First-principles data

With SevenNet-0+D3(BJ) (machine-learned potential), we obtain for TiSi3O8 [R-3m, no. 166] (R3m-type order, 12% pairs of dissimilar atoms) a total energy with respect to the R3m configuration with 50% unlike-atom pairs of 22.62 meV/atom.